Calculated properties

Task: estimate the r2SCAN result for interstitial H near the interface of Al2O3 on cation-terminated In0.5Ga0.5As(001) (0.1 Å into the amorphous Al2O3 from interface 1, the upper cation-terminated (001) face of In0.5Ga0.5As against Al2O3, bonded to 1 O at charge +1, bonded to 1 O at charge -1) (remark: one site in one model; shallow levels aren't counted).
Answer: stable charge across the gap of In0.5Ga0.5As 1 e

Q: What does r2SCAN+rVV10 give for Be and Ti co-doped wurtzite GaN (4.17% and 4.17% of cation sites, respectively) (cell relaxed to zero stress, single Ga44Be2Ti2N48 SQS, all units switched together via the layered hexagonal phase)?
A: The mean travel of the anions relative to the cations is 1.265 Å and the effective charge of an anion over its travel is -2.97 e.

Q: What does r2SCAN+rVV10 give for the band of the Ge-Si stretch of SiH3 bonded to Ge (mixed with the motion of the slab's own bonds; one mode per cell) at the reacting site after the step SiH3CH3(g) → SiH3* + CH3* (at the two atoms of one dimer (bare Si and bare Ge)) on otherwise H-covered Si(001)-2×1 (2.4 nm² cell) (remark: the product may have lower forms; less sure, as it couples to atoms that were held)?
A: The harmonic wavenumber is 356 cm-1 and the harmonic wavenumber with D in place of H is 345 cm-1.

Q: What does r2SCAN give for a pair made of a P-for-Si substitution and a Mg-for-Si substitution in β-Si3N4 in No. 176 (lowest formation energy configuration for each q) (remark: the supercell may bias an open shell's anisotropy; not checked against measurements)?
A: The lowest principal value of the elastic dipole (positive if it expands the crystal) (charge +1, Fermi level at the valence band top) is 7.9 eV, the middle principal value of the elastic dipole (positive if it expands the crystal) (charge +1, Fermi level at the valence band top) is 10.1 eV and the highest principal value of the elastic dipole (positive if it expands the crystal) (charge +1, Fermi level at the valence band top) is 12.7 eV.

Task: estimate the HSE06 result for a near-interface V_N in a pseudomorphic Al0.5Ga0.5N/GaN(0001) heterostructure (N-polar (000-1) GaN/Al0.5Ga0.5N interface 2, 1.5 Å into the Al0.5Ga0.5N, site with 2 Al and 2 Ga bonds) (remark: one site in one model; this method missed its lab check).
Answer: isotropic Ga-69 hyperfine coupling of the atom with the most spin (charge state +2) 96.6 MHz

Q: What does r2SCAN with HSE06 band edges + a polaron self-interaction correction give for a Sr-for-Hf substitution in hafnon (HfSiO4) (remark: a charge may not be stable; the host's gap may be too narrow; the carriers probably lie mostly on the host's atoms)?
A: The transition level above valence band (-1/-2) is 1.37 eV and the transition level below conduction band (-1/-2) is 5.88 eV.

Q: What does rev-vdW-DF2 on r2SCAN+rVV10 geometries give for the reaction Ge-Se + NH3 → Ge-NH2 + H-Se of one molecule with one Ge-Se bond in a-GeSe (single site selected for low ETS, d(Ge–Se) = 2.43 Å, θ(Ge–Se–Ge) = 94°, attacked Ge bonded to 2 Se + 2 Ge, leaving Se to 2 Ge) (remark: not checked against measurements; a learned potential made the glass)?
A: The energy of the molecule beside the bond before it reacts (relative to the free gas and the empty glass) is -0.41 eV.

Q: What does rev-vdW-DF2 give for AlCl3 adsorbed on Al/Co-terminated CoAl(110) precovered with 17.6 Co per nm² (0.91 nm² cell) (remark: this method missed its lab check on clean surfaces; an adsorbed state may be short-lived; it may split as it lands)?
A: The adsorption energy (negative if bound) is -2.25 eV.

Task: estimate the LC-ωPBE-D3(BJ)/SMD//B3LYP-D4 result for Ge–Ge oxidation by H2SO5(aq) in the GeH(GeH3)(OH)-GeH3 cluster model of Ge (1 mol dm⁻³ preassociated etchant, 3 further water molecules treated explicitly, oxidation in more than one elementary step) (remark: this method missed its lab check; B3LYP-D4 and ωB97M-V disagree, so the saddle may be misplaced; ωB97M-V's barriers for Ge and SiGe are far above those from measured etch rates).
Answer: Gibbs energy barrier at 25 °C (largest rise from the reactants or any minimum reached first) 124.7 kJ/mol and log10 of the Eyring rate per bond in s⁻¹ (25 °C, 1 mol/L of preassociated etchant) -9.1

Task: estimate the r2SCAN result for niobium at the coincidence-lattice interface of copper (111) with the nitrogen-terminated (111) face of TiN (one impurity atom per 0.66 nm², near-coincidence match of 4:3 surface cells, in-plane rotation 30°, misfit accommodated by straining TiN -2.4% and -2.4%) (remark: this method missed its lab check; an idealized interface, with no sites tried inside the TiN; may depend strongly on the coverage; the two sides sheared, so it depends on the coverage).
Answer: Rice-Wang change in the work of separation per solute atom (negative if embrittling) (solute on the Cu fracture surface) 2.32 eV and change in the work of separation per area (solute on the Cu fracture surface) 0.56 J/m²

Q: What does r2SCAN+rVV10 on rev-vdW-DF2 geometries give for an ordered monolayer of the aminosilane C15H36N2Si (O-H* + R-SiMe2(NMe2) → O-SiMe2R* + HNMe2, R = 11-aminoundecyl) on 4H-SiC(0001), with one OH on each top Si atom (remark: this kind of calculation missed its lab check; on the hexagonally stacked one of this polytype's two terraces)?
A: The packing density with the lowest energy per molecule (out of 2.04, 2.44 and 3.05) is 2.04 molecules/nm².

Q: What does HSE06 give for a pair made of a Sc-for-Al substitution and a Hf-for-Al substitution in wurtzite AlN in No. 186 (charge -1, spin 1, about Cs symmetry, nucleus: Al with 4 N at 1.88 to 1.90 Å, 5.39 Å from the atom with the most spin, mean of 2 alike) (remark: the isotropic part lacks core polarization)?
A: The isotropic ²⁷Al hyperfine coupling a is 4.72 MHz and the axial ²⁷Al hyperfine coupling b (A∥ = a + 2b) is 0.32 MHz.

Q: What does DD-PBE0 on HSE06 geometries give for an Au substitutional in C in No. 227 (charge -1, spin 1, about C3v symmetry, nucleus: C with 3 C at 1.47 to 1.50 Å and 1 Au at 1.91 Å, 1.91 Å from the atom with the most spin, mean of 3 alike)?
A: The isotropic ¹³C hyperfine coupling a is 20.7 MHz, the axial ¹³C hyperfine coupling b (A∥ = a + 2b) is 18.9 MHz and the net spin on the atom (in its Voronoi cell) is 0.308 electrons.

Task: estimate the HSE06 result for a pair made of an O vacancy and a Nb-for-Hf substitution in baddeleyite-type HfO2 (charge +2, spin 1/2, on the O site with 3 Hf at a mean 2.08 Å, about C1 symmetry, nucleus: Hf with 7 O at 2.04 to 2.27 Å, 3.42 Å from the atom with the most spin) (remark: hardly checked against measurements for such a metal; the isotropic part lacks core polarization).
Answer: isotropic ¹⁷⁷Hf hyperfine coupling a 11.4 MHz and axial ¹⁷⁷Hf hyperfine coupling b (A∥ = a + 2b) 0.45 MHz

Q: What does r2SCAN give for H in an interstitial site at the commensurate IrAl(110)/low-quartz SiO2(0001) interface with O termination on the SiO2 side (one impurity atom per 1.27 nm², near-coincidence match of 10:6 surface cells, in-plane rotation 0°, misfit accommodated by straining SiO2 1.4% and -0.6%) (remark: not checked against measurements; an idealized interface, with no sites tried inside the SiO2; the partner has distorted; the host has moments that may be an artifact; the fracture surfaces are metastable; the conductor would break within itself first; the bare oxygen-rich face may have a lower form)?
A: The free-surface segregation energy from an interstitial site in bulk IrAl (negative if bound) (solute on the IrAl fracture surface) is -2.56 eV.

Task: estimate the DD-RSH-CAM result for a F interstitial in wurtzite CdSe.
Answer: distance from the F atom to its nearest neighbour, Cd (charge +1) 2.21 Å

Task: estimate the RPBE//rev-vdW-DF2 result for the Al(CH3CH(CH2)CH3)3Cl surface species on the Al-terminated (10-11) facet of Ni2Al3 (remark: the same calculation in rev-vdW-DF2 missed its lab check).
Answer: formation energy (against Al(s), CH4(g), HCl(g) and H2(g)) 8.10 eV

Q: What does a mean-field microkinetic model on optB88-vdW//rev-vdW-DF2 (worse than guessing on published processes) give for plasma-free ALD of W metal on W(110) by successive pulses of W(CO)6, O2 and CH3OH (doses: 10 Pa for 2 s then 100 Pa for 10 s then 100 Pa for 10 s, with 5 s purges) (remark: this model missed its lab check; the model has no sink for the precursor's carbon, so any that stays limits growth; saturation is unsure, as dense layers rebuild the surface; the window has gaps)?
A: The lowest temperature of the ALD window (scanned from 50 to 400 °C) is 100 °C.

Task: estimate the harmonic transition-state theory on rev-vdW-DF2 result for SiCl2F2* → SiCl2F* + F* on Ru/Si-terminated CsCl-type RuSi(110) with 12.3 F/nm² preadsorbed (0.97 nm² surface supercell) (remark: this method missed its lab check on clean surfaces' barriers; the layer has a lower arrangement that the search missed; the surface itself rearranges; counts from the reactant's rearranged layer; may include a further rebuilding of the surface; only an estimate, as no saddle converged).
Answer: log10 of the reaction probability per collision from the gas (300 °C, if the layer doesn't block it) -21.5

Task: estimate the HSE06 on r2SCAN geometries result for an O atom (bonded to 4 In; to 3 In without the defect; 3.51 Å from the defect) at an O vacancy (charge 0; the missing O was bonded to 3 In; nearest metals In at 1.5 Å, In at 2.3 Å, In at 2.8 Å, In at 3.8 Å and In at 3.9 Å) in a-InGaZnO (In:Ga:Zn = 4:1:1) (remark: such values missed their lab check; a learned potential made the glass; includes a lasting rearrangement of the glass).
Answer: quadrupole coupling C_Q of ¹⁷O 3.17 MHz

Q: What does RPBE//rev-vdW-DF2 give for the reaction Al(iPr-amd)(C2H5)2* → Al(C2H5)2* + iPr-amd* on Al/Cu-terminated η2-CuAl(001) (axes b < c < a) (iPr-amd: N,N'-diisopropylacetamidinate) (remark: the reactant is unbound in this method, so this means little; the top lies below the separated reactants or products)?
A: The activation barrier from the adsorbed reactant is -0.24 eV.

Task: estimate the HSE06 result for a pair made of a C-for-O substitution and a Be-for-Ga substitution in beta-Ga2O3 (charge 0, spin 1/2, on the Ga site with 4 O at a mean 1.84 Å and the O site with 3 Ga at a mean 1.87 Å, about C1 symmetry, nucleus: Ga with 3 O at 1.83 to 1.89 Å and 1 C at 1.96 Å, 1.96 Å from the atom with the most spin) (remark: this charge is never the stable one; the isotropic part lacks core polarization).
Answer: isotropic ⁶⁹Ga hyperfine coupling a -43.2 MHz and axial ⁶⁹Ga hyperfine coupling b (A∥ = a + 2b) 10.9 MHz

Task: estimate the r2SCAN+rVV10 result for a Si dangling bond (backed by three Si, a centre of the Pb family) near the interface of SiO2 layer on Si(001) (0.9 Å into the Si from interface 1, total charge 0, reaction: Si-F + H2O → Si-OH + HF) (remark: one path at one site in one model; the reactants have a lower arrangement; not checked against measurements).
Answer: forward barrier 0.89 eV

Q: What does r2SCAN give for an In atom (bonded to 6 O at 2.18 to 2.36 Å) in amorphous In-Ga-Zn oxide (In:Ga:Zn = 5:1:3) (defect-free, quenched sample 6) (remark: such values missed their lab check, which had only other elements; a learned potential made the glass)?
A: The quadrupole coupling C_Q of ¹¹⁵In is -171 MHz and the field-gradient asymmetry η is 0.86.